cubic iridium(110) on top of orthorhombic indium monosulfide (100) / r²SCAN+rVV10 / shortest nearest-neighbor distance across the interface 2.23 angstrom / dipole-induced potential shift at the interface -0.635 eV
α-Al(100) on top of orthorhombic barium metasilicate (001) / r²SCAN+rVV10 / shortest nearest-neighbor distance across the interface 1.83 angstrom / dipole-induced potential shift at the interface 2.83 eV
Im-3m Nb(100) on Fm-3m LaN(100) / r²SCAN+rVV10 / shortest nearest-neighbor distance across the interface 2.04 angstrom / dipole-induced potential shift at the interface 1.23 eV
α-Al(100) on top of rhombohedral CaSnF₆(011̄2) / r²SCAN+rVV10 / shortest nearest-neighbor distance across the interface 1.91 angstrom / dipole-induced potential shift at the interface 1.09 eV
Pnma PtSi(101) on P63/mmc LaSeF(10-12), fit 2 / r²SCAN+rVV10 / shortest nearest-neighbor distance across the interface 2.39 angstrom / dipole-induced potential shift at the interface 1.76 eV
cubic LaPd₃(110) on top of rhombohedral lithium cobalt oxide (101̄4) / r²SCAN+rVV10 / shortest nearest-neighbor distance across the interface 2.21 angstrom / dipole-induced potential shift at the interface -0.536 eV
hexagonal SrAg₅(112̄1) on top of cubic manganese sulfide (100) / r²SCAN+rVV10 / shortest nearest-neighbor distance across the interface 2.75 angstrom / dipole-induced potential shift at the interface 0.0454 eV
orthorhombic iridium monosilicide (101) on top of orthorhombic yttrium fluoride (010) / r²SCAN+rVV10 / shortest nearest-neighbor distance across the interface 2.47 angstrom / dipole-induced potential shift at the interface 0.743 eV
perovskite Ti₃AlN(100) on top of cubic germanium telluride (100) / r²SCAN+rVV10 / shortest nearest-neighbor distance across the interface 2.83 angstrom / dipole-induced potential shift at the interface -0.314 eV
fcc gold(100) on top of cubic rubidium calcium fluoride (100) / r²SCAN+rVV10 / shortest nearest-neighbor distance across the interface 2.62 angstrom / dipole-induced potential shift at the interface 1.00 eV
orthorhombic Ru₂Si(010) on top of half-Heusler ZrCoBi(110) / r²SCAN+rVV10 / shortest nearest-neighbor distance across the interface 2.41 angstrom / dipole-induced potential shift at the interface 1.23 eV
hexagonal ruthenium(101̄0) on top of cubic carbon(111), lattice match 3 / r²SCAN+rVV10 / shortest nearest-neighbor distance across the interface 2.03 angstrom